| Formula | Space group | System | Theory | Distance from the Fe atom to its nearest neighbour, N (charge +3) [Å] | Distance from the Fe atom to its nearest neighbour, N (charge +2) [Å] | Distance from the Fe atom to its nearest neighbour, N (charge +1) [Å] | Distance from the Fe atom to its nearest neighbour, B (charge 0) [Å] | Distance from the Fe atom to its nearest neighbour, B (charge -2) [Å] |
|---|---|---|---|---|---|---|---|---|
| Al7BN8 | Cm, monoclinic | Fe_{i}, ordered alloy | r2SCAN | 1.88 | 1.84 | 1.85 | 1.68 | 1.72 |